Simulation summary

Within a mean-field microkinetic model on r2SCAN+rVV10//rev-vdW-DF2 (worse than guessing on published processes), thermal atomic layer deposition of CoSi from Co(CO)<sub>3</sub>(NO) followed by Si<sub>3</sub>H<sub>8</sub> on the mixed Co/Si-terminated CoSi(100) surface (doses: 10 Pa for 2 s then 100 Pa for 10 s, with 5 s purges) (remark: this model missed its lab check; growth from the precursor alone may be false; the model has no sink for the precursor's carbon, so any that stays limits growth; saturation is unsure, as dense layers rebuild the surface; the slab's lower magnetic state isn't used; self-limited growth, off the film's composition, with solid SiO2 favoured; the amount may depend on the film's assumed reach; the precursor alone deposits more if its residues can form a compound) is found to have a net Co growth per cycle (300 °C) of 28 atoms/nm² and a net Si growth per cycle (300 °C) of 56 atoms/nm².
Within a mean-field microkinetic model on r2SCAN+rVV10//rev-vdW-DF2 (worse than guessing on published processes), Co(iPr-AMD)2/SiH<sub>3</sub>N(CH<sub>3</sub>)<sub>2</sub> thermal ALD of CoSi<sub>2</sub> on Si-terminated CoSi<sub>2</sub>(111) (doses: 10 Pa for 2 s then 100 Pa for 10 s, with 5 s purges, iPr-amd: N,N'-diisopropylacetamidinate) (remark: this model missed its lab check; growth from the precursor alone may be false; the precursor already loosens a ligand as it lands; the model has no sink for the precursor's carbon, so any that stays limits growth; the precursor may be bound too weakly, as this method favours another spin; saturation is unsure, as dense layers rebuild the surface; no growth of CoSi2, with solid C favoured; that may be false, as this functional puts deposition too far uphill; not yet steady) is found to have a net Co growth per cycle (100 °C) of 0.00 atoms/nm², a net Si growth per cycle (100 °C) of 0.00 atoms/nm², a net Co growth per cycle (200 °C) of 0.00 atoms/nm², a net Si growth per cycle (200 °C) of 0.0051 atoms/nm², a net Co growth per cycle (300 °C) of 0.0070 atoms/nm² and a net Si growth per cycle (300 °C) of 0.014 atoms/nm².